DFT results

r2SCAN, with independent particles gives 3R-CaSi2 (gap: HSE06) a thickness for OD 3 at 193 nm of 50 nm, a n_film(193 nm) of 1.00 and a 193 nm k value of the film of 2.24.